Simulation summary

AgBr2Cu in R3m, [0001] axis strained uniaxially by -1% | GFN1-xTB (tight binding) | calculated minimum direct band gap 2.160 eV
InGa3As2Sb2 in Cmm2, +1% biaxial strain in the (001) plane | B3LYP | calculated minimum direct band gap 0.661 eV
CuI3Li2 in P-3m1 | SCAN | calculated minimum direct band gap 2.209 eV
Hf3O8Sn in Pmm2, [100] axis strained uniaxially by -1% | mBJ | calculated minimum direct band gap 4.113 eV
silicon diselenide (SiSe2) in Ibam, [001] axis strained uniaxially by -1.2% | HSE03 | calculated minimum direct band gap 2.464 eV
CuNaS in P4/nmm | DFT (LDA) | calculated minimum direct band gap 0.435 eV
LiBa2ReO6 in Fm-3m, on the lattice of LiSr2ReO6 | HSE06@PBE | calculated minimum direct band gap 3.683 eV
potassium trisulfide (K2S3) in Cmc21 | hybrid DFT (HSE06) | calculated minimum direct band gap 2.405 eV